Computed values

compound  symmetry  case  functional  remark  result
Rh(CH<sub>2</sub>CHCH<sub>2</sub>)(CO)<sub>2</sub> on Al/Rh-terminated RhAl(110) in the presence of preadsorbed rhodium (15.8 × 10¹⁴ atoms/cm²)  -  supercell area of 1.01 nm²  optB88-vdW//rev-vdW-DF2  the same calculation in rev-vdW-DF2 missed its lab check on clean surfaces; it may split as it lands  ΔE<sub>ads</sub> (negative for stable adsorption) -3.66 eV; adsorption energy relative to that on the clean surface (positive = destabilized) -0.77 eV
otherwise clean AlN(10-10)  -  reaction NH2* + H* → NH* + H2(g) (elimination from an adsorbed fragment; the group's H leaves with the other site's H) at two bonded surface atoms (Al-NH2 and N-H), 1.23 nm² cell  rev-vdW-DF2//r²SCAN+rVV10  not checked against measurements; a structure isn't fully relaxed; the surface rearranged as it relaxed  E<sub>act</sub>, measured from the start of the reaction coordinate 5.19 eV
bare W(110)  -  one impact of a neutral 50 eV Ar atom, incident at 75° from the normal, on a line that passes 1.83 Å from W at the top and 1.43 Å from W at the top, slab at 0 K  r²SCAN molecular dynamics  the error in the total energy is over a tenth of the energy lost; one trajectory, not a mean  Ar kinetic energy after reflection 49.02 eV; reflected Ar energy as a percentage of its incident energy 98.0 %
the reaction Si2Cl6* → SiCl2SiCl3* + Cl* on Ni-terminated δ-Ni2Si(100) (axes b < a < c) precovered with 3.8 CO per nm²  -  1.05 nm² cell  optB88-vdW//rev-vdW-DF2  the same calculation in rev-vdW-DF2 missed its lab check on clean surfaces' barriers; the layer rearranges into a higher form than its reference, and a lower one may exist; DFT didn't follow the whole path; it binds differently on the clean surface; the clean surface's value is doubtful  transition-state energy relative to that on the clean surface, both referenced to the gas phase 0.44 eV
reaction Sc(Me-amd)Cp2* → Sc(Me-amd)(Cp)* + (Cp)* on Al/Sc-terminated Al3Sc(111) precovered with 10.3 Sc per nm²  -  2.03 nm² cell, Me-amd: N,N'-dimethylacetamidinate  rev-vdW-DF2  this method missed its lab check on clean surfaces' barriers; the path may rise further; only an estimate, as no saddle converged  transition-state energy relative to the gas-phase reactant -4.09 eV
4H-SiC  P63mc  vanadium (V, which isn't a vacancy) on Si's site next to interstitial H, 4H polytype, charge 0, spin 1, on the quasi-cubic site of Si, about Cs symmetry, nucleus: V with 1 H at 1.74 Å and 5 C at 1.97 to 2.54 Å, part of the defect and with the most spin  PBEsol on HSE06 geometries  not checked against measurements  quadrupole coupling constant e²qQ/h for ⁵¹V -6.40 MHz
gaseous YMe3  -  name: trimethylyttrium  G0W0@ωB97X-D3(BJ)//ωB97X-D3(BJ)  not checked against measurements  negative of the energy of occupied level 1 relative to vacuum, counted from the highest, degenerate levels grouped 8.6 eV; negative of the energy of occupied level 2 relative to vacuum, counted from the highest, degenerate levels grouped 9.4 eV; negative of the energy of occupied level 3 relative to vacuum, counted from the highest, degenerate levels grouped 12.9 eV; negative of the energy of occupied level 4 relative to vacuum, counted from the highest, degenerate levels grouped 13.1 eV; negative of the energy of occupied level 5 relative to vacuum, counted from the highest, degenerate levels grouped 20.8 eV; negative of the energy of occupied level 6 relative to vacuum, counted from the highest, degenerate levels grouped 31.9 eV
clean InN(0001)-(2×2) with In adatoms  -  neutral B atom on In's site, 1.30 nm² supercell  HSE06-D3(BJ)//r²SCAN+rVV10  r2SCAN+rVV10 missed its lab check  ΔE<sub>seg</sub>, 5th atomic layer → threefold outermost-layer site (< 0 if favourable) -1.33 eV